Calculated properties

compound; case; functional; remark; Ta 4f7/2 core-level shift with respect to the substrate line [eV]; Ta 4f7/2 BE shift from the substrate line (initial-state part only) [eV]; relaxation contribution to the Ta 4f7/2 chemical shift with respect to the substrate peak [eV]
bare θ-TaN(0001), ending in Ta; "surface Ta atom (bonded to 3 N, and to Cl and Hf of the adsorbate; 0.1 Å above the adsorbate-free surface's top heavy atom) beside reacted HfCl4 (split into Cl2Hf (on Ta) and 2 × Cl (on Ta)), coverage = 1.12/nm2"; r2SCAN ΔSCF on r2SCAN+rVV10 geometries; "its lab check passed, but had no case like this; the surface is metastable, as it has a lower form; other products may be lower"; -0.62; -0.19; -0.43
amorphous Ta2O5 with 4.7 OH per nm²; "surface Ta atom (bonded to 5 O, and to O of the adsorbate; 3.7 Å below the adsorbate-free surface's top heavy atom) beside intact adsorbed acetic acid, coverage 0.79 per nm²"; r2SCAN ΔSCF on r2SCAN+rVV10 geometries; "its lab check passed, but had no case like this; one small patch, and a learned potential made the glass; the surface is metastable, as it has a lower form; at best metastable, as a reacted form is lower; less sure for a transition metal in a compound"; -0.14; -0.16; 0.02